single Ta adatom on α-cristobalite SiO2(101) with 2.4 OSiMe3 and 2.4 OH per nm², no chemical reaction with the support | rev-vdW-DF2 (remark: the same calculation in r2SCAN+rVV10 missed its lab check; an atom lies within the surface; rests on an intact structure that is metastable against reacting with the surface) | E_bind vs. free atom (> 0 if bound): 0.66 eV